Simulation summary

Compound; Symmetry; Case; Theory; Result
Ti4Ga2CN; P-3m1; Pb substituting for Ti (next to 3 C), 1 in 16; DFT-r2SCAN; "a-axis lattice constant 3.057 Å; c lattice constant 13.44 Å; average distance from the impurity site to the 3 nearest atoms 2.521 Å; volumetric strain based on volume per atom 2.655 %"
TlLiCl4; C2/m; neutral interstitial Li, 36-atom cell; r2SCAN+D3(BJ); "computed widest band gap in the vicinity of the Fermi level 1.763 eV; computed energy gap between occupied and unoccupied states 0.000 eV"